A C atom (bonded to H, N and C; one of 2 alike) of intact adsorbed pyridine on dried amorphous SiO2, with strained, exposed Si and 1.4 free OH per nm² (coverage 0.69 per nm²) was studied in r2SCAN ΔSCF on r2SCAN+rVV10 geometries (remark: not checked against measurements; one small patch, and a learned potential made the glass; the surface is metastable, as it has a lower form; less sure, as electrons probably drifted into a level that the hole pulls down), where its core-level C 1s binding-energy shift (relative to C bonded to H, N and C in gaseous pyridine) equals 1.36 eV and its final-state (screening) part of the C 1s shift (relative to C bonded to H, N and C in gaseous pyridine) equals -0.89 eV.
Within PBEsol ΔSCF on r2SCAN+rVV10 geometries, a C atom (bonded to H and 3 F) of intact adsorbed CHF3 on hydroxylated monoclinic HfO2 (-111) facet with 2.3 terminal OH and 2.3 μ-OH groups per nm² (adsorbed at an areal density of 0.76/nm²) (remark: not checked against measurements; less sure, as electrons probably drifted into a level that the hole pulls down) is found to have a ΔBE(C 1s) vs. C bonded to H and 3 F in CHF3(g) of -1.49 eV.
A C atom (bonded to 3 H and C; one of 3 alike) of intact adsorbed GaEt3 on bare Mo(110) surface (adsorbed at an areal density of 0.89/nm²) was studied in PBEsol ΔSCF on r2SCAN+rVV10 geometries (remark: not checked against measurements; at best metastable, as a reacted form is lower), where its C 1s core-electron binding energy shift (ΔCEBE) from C bonded to 3 H and C in an isolated GaEt3 molecule, with the adsorbate-free slab's work function added equals -1.04 eV.
Within r2SCAN ΔSCF on r2SCAN+rVV10 geometries, a C atom (bonded to 3 H and B; C-B 1.61 Å; one of 2 alike) of intact adsorbed BMe3 on Ru(0001) surface with a 1/4 ML p(2×2) oxygen adlayer in hcp hollow sites (adsorbed at an areal density of 0.99/nm²) (remark: not checked against measurements) is found to have a core-level C 1s binding-energy shift (relative to C bonded to 3 H and B in gaseous BMe3, after adding the adsorbate-free surface's work function) of -2.20 eV, an initial-state part of the C 1s shift (relative to C bonded to 3 H and B in gaseous BMe3, after adding the adsorbate-free surface's work function) of -0.11 eV and a final-state (screening) part of the C 1s shift (relative to C bonded to 3 H and B in gaseous BMe3, after adding the adsorbate-free surface's work function) of -2.09 eV.
Within r2SCAN ΔSCF on r2SCAN+rVV10 geometries, a C atom (in C3H9Al, which has no bond to the surface; bonded to 3 H and Al; one of 3 alike) of the adsorbed product of the step O-SiMe3* + Al2Me6 → O-Al2Me5* + SiMe4 (earlier: SiMe3(NMe2) binds at O-H and loses NMe2 as HNMe2) on hydroxylated α-Al2O3(0001) slab carrying 15.3 bridging OH groups per square nanometer of surface (adsorbed at an areal density of 0.73/nm²) (remark: not checked against measurements; the product may have lower forms) is found to have a core-level C 1s binding-energy shift (relative to C bonded to 3 H and Al in gaseous Al2Me6) of -1.69 eV, an initial-state part of the C 1s shift (relative to C bonded to 3 H and Al in gaseous Al2Me6) of -0.81 eV and a final-state (screening) part of the C 1s shift (relative to C bonded to 3 H and Al in gaseous Al2Me6) of -0.88 eV.